DFT results

DFT-r2SCAN gives SrCdO2 in R-3m a theoretical lowest direct bandgap of 2.79 eV. anisotropic Eliashberg theory in r2SCAN predicts that Sc6SeS5 in P-3m1 has a r2SCAN superconducting critical temperature from the anisotropic Eliashberg equations of 3.7 K. r2SCAN+rVV10 gives Li6BP(PO4)2 in Imm2 a ρ_calc of 2.35 g/cm^3, an energy relative to the most stable decomposition products of 99 meV/atom and a cohesive energy per atom of 5.02 eV atom⁻¹. r2SCAN, from the optical spectrum predicts that Sr4TiNb3O12 in #229 has a Drude plasma frequency of 4.18 eV.